Computed values

An O atom (neighbours Ga at 1.85 Å (which has 4 O), In at 2.21 Å (5 O), In at 2.28 Å (5 O), Zn at 2.40 Å (5 O); 3.46 Å from the defect) at an O vacancy holding two H (charge +1; as one H on metal and a hydroxyl; the missing O was bonded to 1 In and 2 Ga; nearest metals Ga at 2.0 Å, Ga at 2.2 Å, In at 2.3 Å, Zn at 2.9 Å and Zn at 3.0 Å) in InGaZnO4 in the amorphous state was studied in HSE06 on r2SCAN geometries (remark: a learned potential made the glass; it may ionize in a larger cell; this form is never the stable one in HSE06), where its net s spin on the atom (in its PAW sphere) equals 0.009 electrons and its net p spin on the atom (in its PAW sphere) equals 0.028 electrons.